Compound  Space group  System  Method  Remark  Surface energy σ [J/m2]
tetragonal Ni$_4$AgAl$_5$  P4/mmm, #123  (110) surface plane, 4.1 Å thick  HSE03  doubtful: it includes the strain energy of another functional's geometry  1.54
cubic Y$_2$NiZn  Fm-3m, #225  (110) surface plane, 9.7 Å thick  hybrid DFT (HSE06)  doubtful: it includes the strain energy of another functional's geometry  1.01
orthorhombic V$_5$Ge  Cmmm, #65  (010) surface plane, 6.1 Å thick  MACE-MPA-0 (machine-learned potential)  -  2.85
tetragonal HfZrAg  P4/mmm, #123  (110) surface plane, 4.5 Å thick  DFT-LDA  doubtful: it includes the strain energy of another functional's geometry  2.06
hexagonal Hf$_2$Si  P-62m, #189  (10-10) surface plane, 12.5 Å thick  DFT (r2SCAN)  -  2.27
tetragonal CaRhGa$_3$  I4mm, #107  (100) surface plane, 12.6 Å thick  DFT (r2SCAN)  doubtful: the cell's symmetry or starting geometry may have kept it from a lower structure  1.08
NaAgC2  P4/mmm  (110) surface, 10.5 Å film  DFT (PBEsol)  -  0.18
Ba3Ga2Ge2  Immm  (010) surface, 10.0 Å film  hybrid DFT (HSE06)  doubtful: it includes the strain energy of another functional's geometry  0.77